Simulation summary

Compound	Symmetry	Theory	Remark	Result
MgHfCu4Zn2	P4/mmm	r²SCAN+SOC	-	volume per atom 14.0 Å3/atom
In3As2Sb	#156	r²SCAN+D3(BJ)	doubtful: it includes the strain energy of another functional's geometry	formation enthalpy -0.29 eV atom⁻¹